First-principles data

Q: What does GGA-PBEsol give for Cr₂CSn (P6₃/mmc, No. 194)?
A: The total magnetic moment per atom is 0.47 μB per atom.